- Nb_2 on F-terminated TiN(111), F filling every site of the next N layer, lowest-energy configuration found, surface reaction allowed: GGA-PBEsol (remark: the same calculation in r2SCAN+rVV10 missed its lab check; it reacts with the surface, and a lower structure may well be missing; the program warned about an electronic state; an idealized termination) cohesive energy per atom of the adsorbed cluster, including its bonding to the surface, vs. free atoms (positive = bound) 4.70 eV